the YZnNiGe2(100) surface [No. 119] (8.0 Å film) was studied in DFT (r2SCAN), where its surface energy equals 1.38 J m-2. The (11-20) surface of Sc4PtCu2Al [R-3m] (11.5 Å film) was studied in DFT (PBEsol), where its surface energy equals 1.44 J m-2. The (110) surface of ZrRuCoGa [F-43m] (10.8 Å film) was studied in DFT (r2SCAN), where its surface energy equals 2.19 J m-2. The (110) surface of CoCrP2 [Pmc21] (8.2 Å film) was studied in DFT (PBEsol), where its surface energy equals 1.88 J m-2. the CdAs2(001) surface [No. 92] (15.5 Å film) was studied in DFT (r2SCAN), where its surface energy equals 0.35 J m-2. the MnAl2(010) surface [No. 70] (9.8 Å film) was studied in DFT-LDA (remark: doubtful: it includes the strain energy of another functional's geometry), where its surface energy equals 2.44 J m-2. the Ti5In6(001) surface [No. 71] (13.2 Å film) was studied in r²SCAN+D3(BJ), where its surface energy equals 1.69 J m-2. Within DFT-LDA, the Mg2In7(0001) surface [No. 162] (21.9 Å film) (remark: doubtful: it includes the strain energy of another functional's geometry) is found to have a surface energy of 0.71 J m-2.